amorphous mixed oxide of indium, gallium and zinc in the atomic proportions 1:4:1, O atom (bonded to 4 Ga; 2.53 Å from the defect) at interstitial H (charge -1; as H on metal; nearest metals Ga at 1.6 Å, Ga at 1.7 Å, Ga at 2.9 Å, Ga at 3.1 Å and Ga at 3.2 Å) by LAK on r²SCAN geometries (remark: such values missed their lab check; a learned potential made the glass; usually not the lowest form at this charge) → quadrupole coupling C_Q of ¹⁷O 3.59 MHz
bare wurtzite ZnO(10-10), ordered monolayer of the phosphonic acid C7H9O3P (R-PO(OH)2 → RPO3H* + H*, R = benzyl, H* on a surface anion) by optB88-vdW on rev-vdW-DF2 geometries (remark: this kind of calculation missed its lab check; at one density or more, protons moved, so the layer isn't quite the equation's product) → packing density with the lowest energy per molecule (out of 2.39, 2.98 and 3.98) 2.39 molecules/nm²
formation of the Cl⁺ fragment ion from gaseous NiCl₂(PH₃)⁺ by neutral loss of NiCl(PH₃) by ωB97M-V//ωB97X-D3(BJ) (remark: not checked against measurements; the double hybrid and the other functionals disagree) → dissociation energy at 0 K 6.56 eV
reaction Ru(C2H5)Cp(CO)2* → Ru(CH3CH)Cp(CO)2* + H* on Ru(0001) by rev-vdW-DF2 → C-H distance in the transition state (breaking bond) 1.46 Å, magnitude of the transition state's imaginary frequency (rigid slab) 719 cm-1, net Bader charge on the adsorbate in the transition state -0.85 e, zero-point correction to the forward barrier -0.17 eV